Computed values

Formula	Theory	Remark	Bond dissociation energy at 0 K [eV]
gas-phase dissociation SiCl2(NMe3) → SiCl2 + NMe3	ωB97M-V//ωB97X-D3(BJ)	not checked against measurements	1.15